Calculated properties

Neutral antisite Hf on the Ti sublattice in a sheet of Ti2HfTe6 (relative to the pure elements, supercell of 36 atoms) was studied in PET-OMat-S (machine-learned potential), where its E_f equals -0.33 eV.